Simulation summary

C4H5CuN2S3 (P21/c)
functional: r²SCAN+rVV10 shifted to the HSE06 gap
refractive index n for 589 nm light polarised at 31° to the c axis: 1.89
refractive index nb at 589 nm: 2.18
n (λ = 589 nm, E at 16° to a): 2.33

Pd5Ag2Au2 (P-1)
functional: DFT-r2SCAN
K0: 157 GPa

AgP3Se6 (C2)
functional: r²SCAN+rVV10 shifted to the HSE06 gap
static refractive index n(0): 3.23
electronic contribution to the dielectric constant: 10.4
n at 589 nm: 4.24
long-wavelength Δn: 0.571
birefringence at 589 nm: 1.228
direct absorption onset at α = 1 μm⁻¹: 1.93 eV

CaIr4Ga6 (I-42m)
functional: DFT-r2SCAN
principal EFG component Vzz at the Ca site: 3.97 ×10²¹ V/m²
Ca-site field-gradient asymmetry parameter: 0.00
abs(CQ) for Ca: 3.92 MHz
highest ν_NQR(Ca): 0.840 MHz

CaCu2Al2 (P4/nmm)
functional: DFT-r2SCAN
Im ε_inter at ħω = 0.5 eV: 101
Im ε_inter at ħω = 0.75 eV: 48
Im ε_inter at ħω = 1 eV: 24
Im ε_inter at ħω = 1.25 eV: 20
Im ε_inter at ħω = 1.5 eV: 14
Im ε_inter at ħω = 2 eV: 11

Na2MgS2 (Ibam)
functional: r²SCAN + spin-orbit coupling
spin-orbit-induced spin splitting in the valence band: 0.00 meV
spin-splitting parameter α of the valence band: 0.00 eV Å
conduction-band spin splitting: 0.00 meV
conduction-band spin-splitting constant α: 0.00 eV Å

IrPd2Al2 (Cmmm)
functional: DFT-r2SCAN
real part ε1 of the complex permittivity for 633 nm light: -2.0
imaginary part of the dielectric function at 633 nm: 16

Ba2LuFeO6 (Fm-3m)
functional: r²SCAN+U
electron DOS mass mde: 4.3 mₑ
effective conduction band density of states (300 K): 2.2e+20 per cm³
spacing of the two lowest conduction bands in the spin channel of the CBM: 0.05 eV
hole effective mass: 2.9 mₑ
density-of-states mass md* for holes: 7.8 mₑ
effective density of states at the valence band edge at 300 K: 5.5e+20 per cm³

Y2Sc2CSb2 (I4/mmm)
functional: DFT-r2SCAN
mean atomic volume: 22.6 Å³/atom

La2PtAg (P4/mmm)
functional: DFT-r2SCAN
mean atomic volume: 26.0 Å³/atom

Rb3TlMn2Br9 (P-3m1)
functional: r²SCAN+U+rVV10
density of states at the Fermi level with spin-orbit coupling: 0.15 per eV per atom

double perovskite Sr2LuNbO6
functional: r²SCAN shifted to the HSE06 gap
static refractive index n(0): 2.02
electronic contribution to the dielectric constant: 4.07
n at 589 nm: 2.06
long-wavelength Δn: 0.008
birefringence at 589 nm: 0.009
Vd: 33